Simulation summary

formula; space group; case; functional; wavenumber of the lowest-lying optical phonon at the Brillouin zone centre (negative if imaginary) [1/cm]; ⟨ε∞⟩; directionally averaged long-wavelength refractive index
TiSi2O6; C2; +2% biaxial strain in the (100) plane; PBEsol; 72.24; 2.828; 1.682